First-principles data

GGA-PBEsol run on Ga6AlSb7 (space group Cm), Ge substituting for Ga (site 2 of 6), 1 in 18 finished: calculated HOMO-LUMO gap = 0.000 eV
r2SCAN+D3(BJ) run on ZrTi2Nb2N5 (space group I4mm) finished: density of states within about 0.2 eV of the Fermi energy = 0.393 states/eV per atom